Simulation summary

Crystal, Symmetry, System, Functional, Remark, Result
low quartz (silica), -, "C_O–H_i center, charge 0, spin 1/2, about C1 symmetry, nucleus: O with 2 Si at 1.61 to 1.62 Å, 2.8 Å from the atom with the most spin", PBEsol on HSE06 geometries, -, ¹⁷O Fermi contact term -6.02 MHz; b(¹⁷O) in A∥ = a + 2b -3.24 MHz; eQV_zz/h at the ¹⁷O nucleus -4.76 MHz; Voronoi atomic spin population ρ 0.021 electrons
alpha-aluminum oxide, "R-3c, rhombohedral", "Fe_Al, charge -2, spin 3/2, about C3 symmetry, nucleus: O with 3 Al at 1.78 to 1.89 Å and 1 Fe at 2.29 Å, 2.29 Å from the atom with the most spin, mean of 3 alike", PBEsol on HSE06 geometries, -, ¹⁷O Fermi contact term -13.2 MHz; b(¹⁷O) in A∥ = a + 2b -2.06 MHz; eQV_zz/h at the ¹⁷O nucleus 2.44 MHz; Voronoi atomic spin population ρ 0.038 electrons
monoclinic hafnia, -, "Mg_Hf–Vac_O center, charge -1, spin 1/2, on the O site with 3 Hf at a mean 2.08 Å, about C1 symmetry, nucleus: O with 2 Hf at 1.98 to 2.07 Å and 1 Mg at 2.03 Å, 3.94 Å from the atom with the most spin", r²SCAN on HSE06 geometries, in a test radical the isotropic part was over 25% off the all-electron value, ¹⁷O Fermi contact term -9.64 MHz; b(¹⁷O) in A∥ = a + 2b -1.33 MHz
monoclinic zirconium dioxide, -, "Ge_Zr, charge -1, spin 1/2, about C1 symmetry, nucleus: O with 3 Zr at 2.10 to 2.17 Å, 2.57 Å from the atom with the most spin", PBEsol on HSE06 geometries, this charge is never the stable one, ¹⁷O Fermi contact term -47.8 MHz; b(¹⁷O) in A∥ = a + 2b -9.25 MHz; eQV_zz/h at the ¹⁷O nucleus 0.60 MHz; Voronoi atomic spin population ρ 0.073 electrons